[DFT (r2SCAN)] C₂Cr₃Ge (space group P6₃/mmc, #194): ratio of absorption cross-section to particle volume for a small sphere suspended in water at wavelengths of 400 to 700 nm = 14 μm²/μm³, ratio of absorption cross-section to particle volume for a small sphere suspended in water at wavelengths of 700 to 1350 nm = 5.3 μm²/μm³